DFT results

formula, space group, system, method, remark, result
L12 FePd3, -, "(311) surface plane, 5.8-Å-thick slab", DFT-HSE06, "doubtful: the cells may be in different spin or electronic states, so their differences needn't come from the stated change", electronic density of states near the Fermi level (within about 0.2 eV) 0.378 states/eV per atom; spin polarization ratio near the Fermi energy -34.20 %; maximum site-projected spin moment 3.886 Bohr magnetons
Mg3Ir2PdIn3, -, "(10-10) thin film, film thickness ~13 Å, plane indexed on the ordered lattice", DFT (LDA), -, electronic density of states near the Fermi level (within about 0.2 eV) 0.413 states/eV per atom
SbSe2, R-3m, "sheet, 1 layer", PBEsol+D3(BJ), -, electronic density of states near the Fermi level (within about 0.2 eV) 0.657 states/eV per atom
Mn3Fe4, C2/m, "(110) surface, 3.8 Å film", DFT-PBEsol, doubtful, electronic density of states near the Fermi level (within about 0.2 eV) 1.289 states/eV per atom; spin polarization ratio near the Fermi energy 0.37 %; maximum site-projected spin moment 2.195 Bohr magnetons
CaAl4, "I4/mmm, No. 139", "(100) surface plane, 8.6-Å-thick slab", HISS, doubtful, electronic density of states near the Fermi level (within about 0.2 eV) 0.311 states/eV per atom
SrLaAu3, "Cmcm, No. 63", "(010) surface plane, 14.3-Å-thick slab", r2SCAN+SOC, -, electronic density of states near the Fermi level (within about 0.2 eV) 0.588 states/eV per atom
Heusler ScPd2Sn, "Fm-3m, No. 225", "(110) surface plane, 6.9-Å-thick slab", optB88-vdW, -, electronic density of states near the Fermi level (within about 0.2 eV) 0.476 states/eV per atom
Sc3SeS2, Immm, "(100) surface, 7.4 Å film", DFT-r2SCAN, -, electronic density of states near the Fermi level (within about 0.2 eV) 0.597 states/eV per atom
Mg2Ni3As, "P63/mmc, No. 194", "(10-10) surface plane, 12.9-Å-thick slab", DFT-PBEsol, -, electronic density of states near the Fermi level (within about 0.2 eV) 0.605 states/eV per atom
TiSiGe, Fdd2, "(010) surface, 4.3 Å film", WC, -, electronic density of states near the Fermi level (within about 0.2 eV) 0.762 states/eV per atom
NiAl5, "P-3m1, No. 164", "(11-20) surface plane, 7.0-Å-thick slab", DFT-HSE06, doubtful, electronic density of states near the Fermi level (within about 0.2 eV) 0.278 states/eV per atom
ScTiCo2, "P4/mmm, No. 123", "(110) surface plane, 8.4-Å-thick slab", DFT-r2SCAN, doubtful, electronic density of states near the Fermi level (within about 0.2 eV) 0.689 states/eV per atom; spin polarization ratio near the Fermi energy -16.77 %; maximum site-projected spin moment 1.312 Bohr magnetons